First-principles data

crystal; functional; closest Si(ads)–Mo(surf) contact [angstrom]; shortest bond from adsorbate Si to surface Si [angstrom]; closest H(ads)–Mo(surf) contact [angstrom]; closest F(ads)–Mo(surf) contact [angstrom]; longest F-Si bond length in the adsorbate [angstrom]; Si–H bond length in the adsorbate [angstrom]
SiHF3 adsorbed on Si-terminated Mo3Si(110); rev-vdW-DF2; 2.52; 2.90; 1.78; 2.38; 1.69; 1.81